Computed values

crystal; case; functional; remark; result
a-Al₂O₃/a-InGaZn₄O₇ stack; "Ga atom (bonded to 4 O at 1.82 to 1.90 Å; 3.2 Å from the defect's centre; 3.5 Å into the amorphous InGaZn4O7 from the interface) at an O vacancy with added N (charge +2; spin moment 1 μB; 0.6 Å into the amorphous InGaZn4O7 from the interface) in a stack"; PBEsol ΔSCF on HSE06 geometries; "atoms' shifts narrowly missed their lab check; one small model of the interface; includes a wider rearrangement of the stack"; "ΔE_init(Ga 2p) relative to the mean binding energy inside defect-free a-InGaZn₄O₇ 0.46 eV; Ga 2p final-state shift, referenced to the mean peak position in the interior of the pristine amorphous InGaZn₄O₇ -0.04 eV"
SiO₂/GaN(11̄00) interface; "Ga atom (bonded to 3 N at 2.00 to 2.01 Å; 0.0 Å from the defect's centre; 0.7 Å into the GaN from the interface) at a Ga dangling bond (backed by three N) (charge 0; spin moment 1 μB; 0.7 Å into the GaN from the interface) in a stack"; PBEsol ΔSCF on HSE06 geometries; "atoms' shifts narrowly missed their lab check; one small model of the interface"; "Ga 2p core-level shift in the initial-state approximation, relative to the average for atoms inside the GaN in the absence of the defect -0.14 eV; screening contribution to the Ga 2p core-level shift, referenced to the average inside the GaN without the defect -0.06 eV"